First-principles data

## CH4 adsorbed on GaN(10-10), with one OH on each top Ga and one H on each top N, coverage 1.01 per nm², intact
r2SCAN+rVV10 results
minimum non-bonding separation of adsorbate H from surface O: 2.47 Å
largest C-H bond length change, adsorbed minus free molecule: 0.003 Å

## MeOH adsorbed on α-cristobalite SiO2(101) with 4.9 OCH3 per nm², coverage 0.61 per nm², intact
r2SCAN+rVV10 results
remark: distant slab atoms move, so it may depend on the cell's size
minimum non-bonding separation of adsorbate H from surface O: 2.31 Å
largest O-H bond length change, adsorbed minus free molecule: 0.006 Å
largest C-O bond length change, adsorbed minus free molecule: -0.005 Å
largest C-H bond length change, adsorbed minus free molecule: 0.003 Å